First-principles data

With a collision-limit estimate on PBE0-D3(BJ) with Lindemann falloff, we obtain for the gas-phase reaction WF3 → WF2 + F (remark: not checked against measurements; spin-orbit coupling is treated only roughly; a ground state's spin is unsure) a log10 of the upper-bound rate coefficient in s⁻¹ (300 °C, 100 Pa N₂ buffer gas) of -35.3.

With transition-state theory on r²SCAN-D4//PBE0-D3(BJ) with Lindemann falloff, we obtain for the gas-phase reaction Co(iPr-amd)2 → Co(iPr-amd)(CH3) + CH3CH(CH3)NCNCH(CH3)CH3 (iPr-amd: N,N'-diisopropylacetamidinate) (remark: the same calculation in ωB97M-V missed its lab check on main-group rates; the saddle lies below the separated products; a bond opens before this saddle, over an unknown barrier) a log10 of the upper-bound rate coefficient in s⁻¹ (300 °C, 100 Pa N₂ buffer gas) of -5.9.

Calculations on the gas-phase reaction CF3C(O)CCOH → OHCCCO + CF3 with a collision-limit estimate on PBE0-D3(BJ) with Lindemann falloff (remark: not checked against measurements) yield a log10 of the upper-bound rate coefficient in s⁻¹ (300 °C, 100 Pa N₂ buffer gas) of -5.7.

With a collision-limit estimate on r²SCAN-D4//PBE0-D3(BJ) with Lindemann falloff, we obtain for the gas-phase reaction WOBr3 → WBr3 + O (remark: not checked against measurements) a log10 of the upper-bound rate coefficient in s⁻¹ (300 °C, 100 Pa N₂ buffer gas) of -46.6.

With a collision-limit estimate on PBE0-D3(BJ) with Lindemann falloff, we obtain for the gas-phase reaction SiCl3OCH3 → SiCl3OCH2 + H (remark: not checked against measurements) a log10 of the upper-bound rate coefficient in s⁻¹ (300 °C, 100 Pa N₂ buffer gas) of -18.8.

Calculations on the gas-phase reaction Al(N(CH3)2)Cl2 → Al(N(CH3)2)Cl + Cl with a collision-limit estimate on CCSD(T)//PBE0-D3(BJ) with Lindemann falloff (remark: not checked against measurements) yield a log10 of the upper-bound rate coefficient in s⁻¹ (300 °C, 100 Pa N₂ buffer gas) of -27.6.

Calculations on the gas-phase reaction Al(CH3CH(CH3)O)(N(CH3)2)2 → Al(N(CH3)2)2 + CH3CH(CH3)O with a collision-limit estimate on ωB97M(2)//PBE0-D3(BJ) with Lindemann falloff (remark: not checked against measurements) yield a log10 of the upper-bound rate coefficient in s⁻¹ (300 °C, 100 Pa N₂ buffer gas) of -24.5.

Calculations on the gas-phase reaction Co(CH2CHCH2)(CO)3 → Co(CH2CHCH2)(CO)2 + CO with a collision-limit estimate on r²SCAN-D4//PBE0-D3(BJ) with Lindemann falloff (remark: not checked against measurements) yield a log10 of the upper-bound rate coefficient in s⁻¹ (300 °C, 100 Pa N₂ buffer gas) of 4.9.

Calculations on the gas-phase reaction MoOBr2 → MoBr2 + O with a collision-limit estimate on ωB97M-V//PBE0-D3(BJ) with Lindemann falloff (remark: not checked against measurements) yield a log10 of the upper-bound rate coefficient in s⁻¹ (300 °C, 100 Pa N₂ buffer gas) of -42.8.

With a collision-limit estimate on PBE0-D3(BJ) with Lindemann falloff, we obtain for the gas-phase reaction Ni(iPr-dad)2 → Ni(iPr-dad) + iPr-dad (iPr-dad: 1,4-diisopropyl-1,4-diazabutadiene) (remark: not checked against measurements; a ground state's spin is unsure; the products need a change of spin) a log10 of the upper-bound rate coefficient in s⁻¹ (300 °C, 100 Pa N₂ buffer gas) of -1.5.

With a collision-limit estimate on CCSD(T)//PBE0-D3(BJ) with Lindemann falloff, we obtain for the gas-phase reaction HCHO → HCO + H (remark: not checked against measurements) a log10 of the upper-bound rate coefficient in s⁻¹ (300 °C, 100 Pa N₂ buffer gas) of -22.3.

Calculations on the gas-phase reaction Al(N(CH3)2)2(hfac) → Al(N(CH3)2)2 + hfac (hfac: hexafluoroacetylacetonate) with a collision-limit estimate on ωB97M(2)//PBE0-D3(BJ) with Lindemann falloff (remark: not checked against measurements) yield a log10 of the upper-bound rate coefficient in s⁻¹ (300 °C, 100 Pa N₂ buffer gas) of -30.1.